DFT results

| formula | case | functional | remark | ICOHP(Cl-Ru), mean for added Cl bonded to 1 Ru [eV] | ICOBI bond index of the Cl–Ru bonds, averaged over added Cl with Ru coordination number 1 |
|---|---|---|---|---|---|
| initially bare Ru(10-10), after adsorbing 17.4 Cl per nm² | 0.92 nm² cell | r2SCAN+rVV10 | a rebuilt layer, which a real surface needn't reach; from a provisional projection; its electronic state is in doubt; r2SCAN+rVV10's magnetism here may be an artefact | -3.71 | 0.78 |